First-principles data

Formula & Symmetry & Case & Functional & Result \\
\hline
Ga$_2$ZnAgSc$_4$ & R$\bar{3}$m & lanthanum-on-scandium substitution (8-fold site), substitution level 1/16 & HSE06 & N(E) within ~0.4 eV of E$_F$ 0.518 states/eV per atom \\
Ti$_5$ZrBSb$_2$ & Amm2 & - & r2SCAN & N(E) within ~0.4 eV of E$_F$ 0.539 states/eV per atom; energy of mixing ΔE$_{mix}$ (reference states: Ti$_6$BSb$_2$ and Zr$_6$BSb$_2$, both in space group P$\bar{6}$2m) -10.16 meV/atom \\
CoRh$_9$Cr$_2$ & P4/mmm & - & r2SCAN & N(E) within ~0.4 eV of E$_F$ 1.088 states/eV per atom; spin polarization ratio near the Fermi energy 17.14 %; maximum spin magnetic moment on a single atom 2.564 μB \\
CuAu$_2$Ti & P4/mmm & - & PBEsol & N(E) within ~0.4 eV of E$_F$ 0.692 states/eV per atom; spin polarization ratio near the Fermi energy 2.43 %; maximum spin magnetic moment on a single atom 0.468 μB \\